DFT results

Q: What does r2SCAN with semicore states give for an O atom (bonded to 3 In and 1 Zn at 2.01 to 2.16 Å) in In-Ga-Zn oxide (amorphous, 10:1:1 metal atomic ratio) (quenched, defect-free, sample ID 1) (remark: such values missed their lab check; a learned potential made the glass)?
A: The ¹⁷O quadrupole coupling constant (C_Q) is 3.08 MHz.

Task: estimate the binary-encounter-Bethe (BEB) theory on Hartree-Fock orbitals with an ωB97M-V threshold result for gaseous Ge(SH)4 (name: tetrakis(sulfanyl)germane) (remark: not checked against measurements).
Answer: total cross section for ionization by electron impact at 70 eV 18.3 Å², total cross section for ionization by electron impact at 100 eV 17.1 Å², total cross section for ionization by electron impact at 200 eV 12.7 Å², total cross section for ionization by electron impact at 500 eV 7.09 Å² and total cross section for ionization by electron impact at 1000 eV 4.21 Å²

Q: What does DFT-r2SCAN give for Zn-doped GaAs (F-43m, 3.4×10²⁰ cm⁻³, 1.56% of Ga sites substituted) (non-SOC calculation, ordered array of neutral impurities, host at its undoped r2SCAN lattice constants) (remark: not checked against measurements)?
A: The number of delocalised holes introduced per dopant is 1.

Task: estimate the r2SCAN with semicore states result for an O atom (bonded to 3 In at 2.07 to 2.09 Å) in amorphous In₂O₃ (quenched, defect-free, sample ID 2) (remark: such values missed their lab check; a learned potential made the glass).
Answer: ¹⁷O quadrupole coupling constant (C_Q) 3.95 MHz